Calculated properties

reduced-density amorphous InGaZnO<sub>4</sub> (ρ = 4.75 g cm⁻³), O atom (bonded to 1 In, 1 Ga and 1 Zn; 3.59 Å from the defect) at interstitial H (charge -1; as H on metal; nearest metals In at 1.7 Å, In at 3.0 Å, Ga at 3.2 Å, In at 3.3 Å and Zn at 3.6 Å) by r2SCAN meta-GGA (remark: not checked against measurements; a learned potential made the glass; usually not the lowest form at this charge; without the cell's charged background, about 0.2 eV higher per unit of positive charge; with the core hole its sign may differ) → initial-state O 1s binding-energy shift (relative to its element's mean in the defect-free film) -0.32 eV, initial-state O 1s binding-energy shift (relative to the same atom without the defect) -0.03 eV
amorphous multicomponent oxide with In, Ga and Zn cations in a mole ratio of 5:1:6, O atom (bonded to 1 In and 3 Zn; 3.92 Å from the defect) at interstitial H (charge -1; as a hydroxyl; nearest metals In at 2.2 Å, Zn at 2.4 Å, Zn at 2.5 Å, In at 2.5 Å and In at 2.9 Å) by r2SCAN meta-GGA (remark: not checked against measurements; a learned potential made the glass; metals trap two of the electrons, and in HSE06 such forms are almost never as stable as charge +1; includes a lasting rearrangement of the glass; without the cell's charged background, about 0.2 eV higher per unit of positive charge; with the core hole its sign may differ) → initial-state O 1s binding-energy shift (relative to its element's mean in the defect-free film) 0.13 eV, initial-state O 1s binding-energy shift (relative to the same atom without the defect) 0.19 eV